compound; symmetry; system; method; remark; result
quartz (silicon dioxide); #154; Ir_Si center, charge +2, spin 1/2, about C2 symmetry, nucleus: O with 1 Si at 1.74 Å and 1 Ir at 1.77 Å, 1.77 Å from the atom with the most spin, mean of 2 alike; DFT-HSE06; -; "isotropic hyperfine parameter a for ¹⁷O -10.2 MHz; ¹⁷O anisotropic hfi parameter (A∥ − a)/2 -23.4 MHz; ¹⁷O quadrupolar coupling constant CQ -7.27 MHz; electric field gradient asymmetry parameter 0.15; local spin population from Voronoi analysis 0.117 electrons; s-orbital spin population in the atom's PAW sphere 0.002 electrons"
bare Ru(0001); -; "tricarbonyl(1,3-cyclohexadiene)ruthenium adsorbed on a full inhibitor layer of trimethoxy(propyl)silane (bound by Si(nPr)(OMe)3 → SiC6H15O3* + ½ H2; 1.9 per nm²), less one molecule per cell,, 1.57 nm² cell"; transition-state theory on r2SCAN+rVV10; "not checked against measurements; with estimated vibrations"; "Arrhenius activation energy for molecular desorption (250 °C) 1.01 eV; log10 of the prefactor of molecular desorption in s⁻¹ at 250 °C 18.1; log10 k_des (k_des in s⁻¹) for desorption of the intact molecule at 150 °C 6.0; log10 k_des (k_des in s⁻¹) for desorption of the intact molecule at 250 °C 8.3; log10 k_des (k_des in s⁻¹) for desorption of the intact molecule at 350 °C 9.9"